Calculated properties

compound & space group & functional & result & observed \\
\hline
YBiCl6 & R3, No. 146 & r²SCAN+rVV10 & density 3.49 g/cm^3; energy above the convex hull of competing phases 18 meV per atom; cohesive energy per atom 3.79 eV per atom & - \\
ZnTeO3 & R-3, No. 148 & r²SCAN+D4 & density 5.41 g/cm^3; energy above the convex hull of competing phases 49 meV per atom & ZnTeO3 (Pbca): density 5.31 g/cm³ (experimental, not X-ray density) \\